Simulation summary

Crystal	Space group	Functional	Result
BiGa$_{2}$AlN$_{4}$	Fmm2, orthorhombic	HSE06	energy relative to the I-4 order -7.011 meV/atom
TlPb$_{2}$F$_{5}$	I4/mmm, tetragonal	rev-vdW-DF2	formation energy -2.23 eV per atom